First-principles data

the reaction Rh(acac)(cod)* + O* → Rh(cod)* + CH3C(O)2CHC(CH3)O* on Rh(111) precovered with 7.6 O per nm², 1.57 nm² cell, acac: acetylacetonate, cod: 1,5-cyclooctadiene by rev-vdW-DF2 (remark: the layer has a lower arrangement that the search missed; the barrier may be too high, as the path starts above the reactants' lowest state; the layer rearranges into a higher form than its reference, and a lower one may exist; the search may have missed a lower arrangement of the layer; the barrier may be too low, as DFT didn't follow the whole path; DFT didn't follow the whole path) -> breaking Rh-O bond distance at the TS 2.09 Å, C-O bond length in the transition state (forming bond) 2.25 Å, abs(ν_imag) at the TS, rigid slab 255 cm^-1, net charge on the adsorbate at the saddle point (Bader partitioning) -0.50 e, zero-point energy correction to the forward activation energy -0.03 eV